Computed values

Crystal, Space group, System, Theory, Result
monoclinic TlAuCl4 (thallium gold chloride), C2/c, "gap: HSE06, wavelength: 589, thickness: 500", r²SCAN+rVV10, calculated Kane energy of the transition across the least direct gap 0.00 eV
YIr3GaSi, Pmma, -, r²SCAN, net moment 0.0 μB/atom